Simulation summary

[r2SCAN+rVV10] BaDy2Te4 (space group Pnma): electron density of states mass = 0.51 m_e, effective density of conduction states at 300 K = 9e+18 per cm³, distance to the next conduction band = 0.23 eV, hole mass = 0.51 m_e, hole density of states mass = 0.81 m_e, effective density of valence states at 300 K = 1.8e+19 per cm³
[r2SCAN+rVV10] Cl (space group Cmce): electron density of states mass = 4.1 m_e, effective density of conduction states at 300 K = 2.1e+20 per cm³, distance to the next conduction band = 0.56 eV, hole mass = 3.4 m_e, hole density of states mass = 5.0 m_e, effective density of valence states at 300 K = 2.8e+20 per cm³
[r2SCAN+rVV10] C13H8Cu2N3O4 (space group Cc): electron density of states mass = 14 m_e, effective density of conduction states at 300 K = 1.2e+21 per cm³, distance to the next conduction band of its spin = 0.62 eV, hole mass = 7.1 m_e, hole density of states mass = 8.7 m_e, effective density of valence states at 300 K = 6.4e+20 per cm³
[r2SCAN] F7K2Pb2Rb (space group C2/m): electron density of states mass = 0.80 m_e, effective density of conduction states at 300 K = 1.8e+19 per cm³, distance to the next conduction band = 0.85 eV, hole mass = 2.5 m_e, hole density of states mass = 2.4 m_e, effective density of valence states at 300 K = 9.1e+19 per cm³
[r2SCAN+rVV10] NaEu(C2O4)(SO3)·3H2O (space group P-1): electron density of states mass = 8.4 m_e, effective density of conduction states at 300 K = 6.1e+20 per cm³, distance to the next conduction band of its spin = 0.00 eV, distance to the conduction bottom of the other spin = 3.27 eV, hole density of states mass = 11 m_e, effective density of valence states at 300 K = 9.4e+20 per cm³
[r2SCAN+U] CeB2O4Cl (space group P-1): electron density of states mass = 29 m_e, effective density of conduction states at 300 K = 3.9e+21 per cm³, distance to the next conduction band of its spin = 0.00 eV, distance to the conduction bottom of the other spin = 0.85 eV, hole density of states mass = 17 m_e, effective density of valence states at 300 K = 1.7e+21 per cm³
[r2SCAN+rVV10] C10H12O4 (space group P-1): electron density of states mass = 2.9 m_e, effective density of conduction states at 300 K = 1.3e+20 per cm³, distance to the next conduction band = 0.10 eV, hole mass = 2.0 m_e, hole density of states mass = 2.7 m_e, effective density of valence states at 300 K = 1.1e+20 per cm³
[r2SCAN+rVV10] hexagonal antiperovskite Ba3NSb: electron density of states mass = 0.75 m_e, effective density of conduction states at 300 K = 1.6e+19 per cm³, distance to the next conduction band = 0.00 eV, hole mass = 0.33 m_e, hole density of states mass = 0.33 m_e, effective density of valence states at 300 K = 4.8e+18 per cm³
[r2SCAN+rVV10] CsNaPbS2 (space group C2/m): electron density of states mass = 1.4 m_e, effective density of conduction states at 300 K = 4.2e+19 per cm³, distance to the next conduction band = 0.59 eV, hole mass = 3.9 m_e, hole density of states mass = 8.4 m_e, effective density of valence states at 300 K = 6.1e+20 per cm³
[r2SCAN+rVV10] BaBiFTe2 (space group P4/nmm): electron density of states mass = 2.6 m_e, effective density of conduction states at 300 K = 1.1e+20 per cm³, distance to the next conduction band = 0.00 eV, hole mass = 1.7 m_e, hole density of states mass = 4.2 m_e, effective density of valence states at 300 K = 2.2e+20 per cm³
[r2SCAN] As2LiNaSi (space group C2/m): electron density of states mass = 0.25 m_e, effective density of conduction states at 300 K = 3.2e+18 per cm³, distance to the next conduction band = 0.46 eV, hole mass = 0.62 m_e, hole density of states mass = 1.9 m_e, effective density of valence states at 300 K = 6.4e+19 per cm³
[r2SCAN] F7K3Th (space group Cm): electron density of states mass = 0.74 m_e, effective density of conduction states at 300 K = 1.6e+19 per cm³, distance to the next conduction band = 1.09 eV, hole mass = 20 m_e, hole density of states mass = 20 m_e, effective density of valence states at 300 K = 2.2e+21 per cm³